We ran RPBE on Cu substituting for Al at the asymmetric 31° grain boundary (-5 -3 4)/(-3 2 1) in θ-CuAl2 (lowest arrangement found, 1.81 antisite atoms per nm²) (remark: not checked against measurements) and found that its mean segregation energy per antisite atom (segregated state minus substitutional state in bulk CuAl2) is -0.60 eV.